formula & symmetry & theory & result \\
\hline
CZTS & Pmn2$_{1}$, #31 & r²SCAN & field gradient Vzz (Cu) -1.42 ×10²¹ V/m²; field gradient's asymmetry (Cu) 0.55; quadrupole coupling size (Cu) 7.58 MHz; highest NQR line (Cu) 3.97 MHz; field gradient Vzz (Zn) 0.34 ×10²¹ V/m²; field gradient's asymmetry (Zn) 0.17 \\
Br6 Ce1 Cs2 K1 & Fm$\bar{3}$m, #225 & r²SCAN+U & field gradient Vzz (Cs) 0.00 ×10²¹ V/m²; field gradient Vzz (K) 0.00 ×10²¹ V/m²; field gradient Vzz (Ce) 0.00 ×10²¹ V/m²; field gradient Vzz (Br) 3.61 ×10²¹ V/m²; field gradient's asymmetry (Br) 0.00; quadrupole coupling size (Br) 26.9 MHz \\
Au2P2Se6 & C2/m & r²SCAN+rVV10 & field gradient Vzz (P) 1.97 ×10²¹ V/m²; field gradient's asymmetry (P) 0.10 \\
La6InSb2Te3 & C2/m & r²SCAN+rVV10 & field gradient Vzz (In) 7.97 ×10²¹ V/m²; field gradient's asymmetry (In) 0.14; quadrupole coupling size (In) 149 MHz; highest NQR line (In) 24.8 MHz; field gradient Vzz (Sb) 1.96 ×10²¹ V/m²; field gradient's asymmetry (Sb) 0.06 \\
C4H16Cl6N2Sn & Pnnm & r²SCAN+rVV10 & field gradient Vzz (N) 1.45 ×10²¹ V/m²; field gradient's asymmetry (N) 1; quadrupole coupling size (N) 0.717 MHz; highest NQR line (N) 0.717 MHz; field gradient Vzz (Sn) 0.45 ×10²¹ V/m²; field gradient's asymmetry (Sn) 0.36 \\
Cu1 O14 S2 Te2 Yb2 & P$\bar{1}$, #2 & r²SCAN+U & field gradient Vzz (Cu) -18.5 ×10²¹ V/m²; field gradient's asymmetry (Cu) 0.12; quadrupole coupling size (Cu) 98.2 MHz; highest NQR line (Cu) 49.2 MHz; field gradient Vzz (Te) -49.3 ×10²¹ V/m²; field gradient's asymmetry (Te) 0.13 \\
Ac1 Hf1 Ir1 O6 & P312, #149 & r²SCAN & field gradient Vzz (O) 9.04 ×10²¹ V/m²; field gradient's asymmetry (O) 0.27; quadrupole coupling size (O) 5.60 MHz; highest NQR line (O) 1.66 MHz \\
F8 K1 Tc1 & P4/nmm, #129 & r²SCAN & field gradient Vzz (K) 1.27 ×10²¹ V/m²; field gradient's asymmetry (K) 0.00; quadrupole coupling size (K) 1.85 MHz; highest NQR line (K) 0.924 MHz; field gradient Vzz (Tc) 10.2 ×10²¹ V/m²; field gradient's asymmetry (Tc) 0.00 \\
Bi1 Na1 O8 Te1 W1 & I$\bar{4}$, #82 & r²SCAN & field gradient Vzz (Na) -0.33 ×10²¹ V/m²; field gradient's asymmetry (Na) 0.00; quadrupole coupling size (Na) 0.819 MHz; highest NQR line (Na) 0.409 MHz; field gradient Vzz (Bi) 0.066 ×10²¹ V/m²; field gradient's asymmetry (Bi) 0.00 \\
Ba1 Ni2 Sb2 & C2/m, #12 & r²SCAN & field gradient Vzz (Ba) -5.35 ×10²¹ V/m²; field gradient's asymmetry (Ba) 0.27; quadrupole coupling size (Ba) 30.5 MHz; highest NQR line (Ba) 15.4 MHz; field gradient Vzz (Ni) -1.54 ×10²¹ V/m²; field gradient's asymmetry (Ni) 0.80 \\
Ag1 Ba1 Ga2 Sn1 & Imm2, #44 & r²SCAN & field gradient Vzz (Ba) 4.10 ×10²¹ V/m²; field gradient's asymmetry (Ba) 0.47; quadrupole coupling size (Ba) 23.4 MHz; highest NQR line (Ba) 12.1 MHz; field gradient Vzz (Ag) -3.37 ×10²¹ V/m²; field gradient's asymmetry (Ag) 0.96 \\
Tl3LaPu2Se6 & C2/m & r²SCAN+rVV10 & field gradient Vzz (La) 4.53 ×10²¹ V/m²; field gradient's asymmetry (La) 0.17; quadrupole coupling size (La) 22.6 MHz; highest NQR line (La) 4.82 MHz \\
Au2 Ca1 La1 & P2$_{1}$/m, #11 & r²SCAN & field gradient Vzz (Ca) -1.45 ×10²¹ V/m²; field gradient's asymmetry (Ca) 0.89; quadrupole coupling size (Ca) 1.43 MHz; highest NQR line (Ca) 0.281 MHz; field gradient Vzz (La) 6.74 ×10²¹ V/m²; field gradient's asymmetry (La) 0.31 \\
Ga3 Rh2 Ru1 & P$\bar{3}$m1, #164 & r²SCAN & field gradient Vzz (Ru) -0.32 ×10²¹ V/m²; field gradient's asymmetry (Ru) 0.00; quadrupole coupling size (Ru) 3.56 MHz; highest NQR line (Ru) 1.07 MHz \\
Co1 Fe1 Se2 & P$\bar{4}$m2, #115 & r²SCAN+rVV10 & field gradient Vzz (Co) 4.06 ×10²¹ V/m²; field gradient's asymmetry (Co) 0.03; quadrupole coupling size (Co) 41.2 MHz; highest NQR line (Co) 8.84 MHz; field gradient Vzz (Fe) 3.71 ×10²¹ V/m²; field gradient's asymmetry (Fe) 0.46 \\
C$_{6}$H$_{3}$ClN$_{2}$O$_{4}$ & P2$_{1}$2$_{1}$2$_{1}$, #19 & r²SCAN+rVV10 & field gradient Vzz (Cl) 36.0 ×10²¹ V/m²; field gradient's asymmetry (Cl) 0.18; quadrupole coupling size (Cl) 71.0 MHz; highest NQR line (Cl) 35.7 MHz \\
NiPd2S2 & Ibam & r²SCAN & field gradient Vzz (Ni) 3.80 ×10²¹ V/m²; field gradient's asymmetry (Ni) 0.17; quadrupole coupling size (Ni) 14.9 MHz; highest NQR line (Ni) 7.47 MHz; field gradient Vzz (S) -3.02 ×10²¹ V/m²; field gradient's asymmetry (S) 0.06 \\
Ag2 Ca1 Zn9 & R$\bar{3}$m, #166 & r²SCAN & field gradient Vzz (Ca) 1.34 ×10²¹ V/m²; field gradient's asymmetry (Ca) 0.00; quadrupole coupling size (Ca) 1.32 MHz; highest NQR line (Ca) 0.283 MHz; field gradient Vzz (Ag) 0.27 ×10²¹ V/m²; field gradient's asymmetry (Ag) 0.00 \\
La8 Pt1 Rh2 Ru1 & P2/m, #10 & r²SCAN & field gradient Vzz (Ru) -5.48 ×10²¹ V/m²; field gradient's asymmetry (Ru) 0.50; quadrupole coupling size (Ru) 60.9 MHz; highest NQR line (Ru) 17.5 MHz; field gradient Vzz (Rh) 5.60 ×10²¹ V/m²; field gradient's asymmetry (Rh) 0.89 \\
Au2 Ba1 Ge2 & I4/mmm, #139 & r²SCAN & field gradient Vzz (Ba) 4.79 ×10²¹ V/m²; field gradient's asymmetry (Ba) 0.00; quadrupole coupling size (Ba) 27.4 MHz; highest NQR line (Ba) 13.7 MHz; field gradient Vzz (Ge) -9.01 ×10²¹ V/m²; field gradient's asymmetry (Ge) 0.00 \\
LaNiIn5 & P4/mmm & r²SCAN & field gradient Vzz (La) 2.25 ×10²¹ V/m²; field gradient's asymmetry (La) 0.00; quadrupole coupling size (La) 11.2 MHz; highest NQR line (La) 2.41 MHz; field gradient Vzz (Ni) -0.95 ×10²¹ V/m²; field gradient's asymmetry (Ni) 0.00 \\
Zr3Co8Ga & P3m1 & r²SCAN & field gradient Vzz (Ga) -0.40 ×10²¹ V/m²; field gradient's asymmetry (Ga) 0.00; quadrupole coupling size (Ga) 1.63 MHz; highest NQR line (Ga) 0.817 MHz \\
Bi4 Si1 Y5 & I4/m, #87 & r²SCAN+rVV10 & field gradient Vzz (Si) 1.41 ×10²¹ V/m²; field gradient's asymmetry (Si) 0.00; field gradient Vzz (Bi) 5.50 ×10²¹ V/m²; field gradient's asymmetry (Bi) 0.09; quadrupole coupling size (Bi) 56.2 MHz; highest NQR line (Bi) 9.35 MHz \\
C$_{6}$H$_{8}$N$_{2}$S$_{4}$ & P2$_{1}$/c, #14 & r²SCAN+rVV10 & field gradient Vzz (N) -7.55 ×10²¹ V/m²; field gradient's asymmetry (N) 0.83; quadrupole coupling size (N) 3.73 MHz; highest NQR line (N) 3.57 MHz \\